PBEsol gives a neutral O vacancy (site 2 of 2) in SrTiO3 [Amm2] (30-atom cell) (remark: doubtful: the moment doesn't fit the electron count, so bands are partly filled on this k-mesh) a total spin magnetic moment of the cell of 1.084 μB and a maximum site-projected spin moment of 0.128 μB.
HSEsol predicts that the (11-20) facet of rhombohedral PbSnS2 [R-3m, rhombohedral] (4.2 Å film) has a conduction band minimum below the vacuum level of 3.19 eV.